## Ni6Ge2H (Fm-3m)
r2SCAN meta-GGA results
mean Bader basin volume V_Bader of Ni: 10.4 Å3
mean Bader basin volume V_Bader of Ge: 12.7 Å3
mean Bader basin volume V_Bader of H: 2.7 Å3

## triclinic C18H17ClO2S (P-1, No. 2)
r2SCAN+rVV10 results
electron effective mass m*: 25.00 m₀